DFT results

bare Cu(111) surface, reaction CoCp(CO)2 → Co(C5H5)(CO)* + CO* (CoCp(CO)2 = dicarbonyl(cyclopentadienyl)cobalt) at a full inhibitor layer of acetylacetone (enol) (bound by Hacac → C5H7O2* + ½ H2; 2.7 per nm²), surface cell area 1.48 nm², p = 10 Pa by transition-state theory on optB88-vdW//r²SCAN+rVV10 (remark: not checked against measurements; a higher saddle may lie on the way; the inhibitors move aside, over an unknown barrier; the product can fall back, so it assumes a further step that takes 1 s; with estimated vibrations) => log10 of the net turnover frequency in s⁻¹ at 150 °C, neglecting competing reactions -7.8, log10 of the net turnover frequency in s⁻¹ at 250 °C, neglecting competing reactions -8.9, log10 of the net turnover frequency in s⁻¹ at 350 °C, neglecting competing reactions -9.6